the (212) twinning boundary of C11b MoSi2 was studied in r2SCAN (remark: not checked against measurements), where its grain boundary energy equals 2.104 J/m² and its excess volume per area equals 0.25 Å.

The reaction O-SiMe2(NMe2)* + OH → O-SiMe2(NMeCH2)* + H2O (hydrogen abstraction by a radical; following O-H* + SiMe2(NMe2)2 → O-SiMe2(NMe2)* + HNMe2; the grafted Si is bonded to one O of the surface) on α-cristobalite SiO2(101) surface with a single-silanol density of 4.9 nm⁻² (1.63 nm² cell) was studied in r2SCAN+rVV10, where its zero-point correction to the reaction energy (from the separated reactants to the separated products) equals -0.03 eV.

Within B2GP-PLYP-D3(BJ)//ωB97X-D3(BJ), gaseous [MgF2]2 (name: magnesium difluoride dimer) (remark: not checked against measurements) is found to have an adiabatic ionization energy of 12.21 eV, a vertical electron affinity of 0.54 eV, an adiabatic electron affinity (the anion is rearranged) of 1.36 eV and an anion vertical detachment energy (the anion is rearranged) of 2.40 eV.

Within HISS, a near-interfacial Si DB (back bonds to two Si and one O) in the HfO2/SiO2/Si(001) structure with a nitrided SiO2 layer (0.4 Å into the Si from interface 4, the lower (001) face of Si against SiO2, total charge 0, reaction: Si• + H2 → Si-H + H) (remark: one path at one site in one model; the released atom ends up bonded, not free; the same calculation in HSE06 missed its lab check) is found to have an energy of the initial state relative to the neutral dangling bond alone and H2 in the gas of 0.00 eV and a reaction energy from separated reactants to separated products of 0.81 eV.

Within LDA, polar orthorhombic (Pca21) ZrO2 with Mg on 3.12% of the cation sites and compensating vacancies on 1.56% of the O sites ((111) film at +3% biaxial strain, one quasi-random Zr31MgO63 cell) (remark: not checked against measurements; the polar phase is strongly distorted) is found to have a mean static permittivity (at fixed strain) of 33.6, a static permittivity normal to the film (at fixed strain) of 36.2, a mean optical permittivity of 5.39, a static permittivity along the long axis a (at fixed strain) of 22.1, a static permittivity along b (at fixed strain) of 35.0 and a static permittivity along the polar axis c (at fixed strain) of 43.8.

Within HSE06, the La_Hf–V_O pair in monoclinic HfO2 (charge -2, spin 1/2, on the O site with 3 Hf at a mean 2.08 Å, about C1 symmetry, nucleus: La with 7 O at 2.25 to 3.15 Å, part of the defect, 3.49 Å from the atom with the most spin) is found to have a net spin on the atom (in its Voronoi cell) of 0.026 electrons, a net p spin on the atom (in its PAW sphere) of 0.001 electrons, a net d spin on the atom (in its PAW sphere) of 0.006 electrons and a net f spin on the atom (in its PAW sphere) of 0.002 electrons.

An inhibitor layer of pyridine (bound by pyridine → pyridine*) on hydroxylated monoclinic ZrO2(-111), with 4.5 bridging OH per nm² (1.33 nm² cell) was studied in r2SCAN+rVV10 (remark: this method missed its lab check on layers' densities and losses; this layer may not form), where its saturation coverage (until sites run out or further molecules gain over 0.5 eV less than the first) equals 3.8 molecules per nm².

the reaction Mo(CH2CHCH2)* + O* → Mo* + CH2CH(CH2)O* on Mo(321) was studied in rev-vdW-DF2 (remark: this method puts whole depositions too far uphill), where its reaction energy (each species adsorbed separately) equals 1.62 eV.